Q: What does GGA-PBEsol give for CsCl-type CoSi [Pm-3m] (-1% uniaxial strain along [111])?
A: The net magnetic moment is 0.24 μB/atom.